Simulation summary

Calculations on an Ag dopant on a Pd site (site 1 of 4) in triclinic Pt3Pd7 (P-1) (1 in 21) with r2SCAN+SOC (remark: doubtful: it includes the strain energy of another functional's geometry) yield an energy of substitution of 0.06 eV. Calculations on a Ga dopant on an Al site (next to 6 Al, 3 Co, 4 Ir and 1 Pt) in triclinic Ir2Co2PtAl5 (P-1) (1 in 15) with DFT (PBEsol) yield an energy of substitution of 0.85 eV.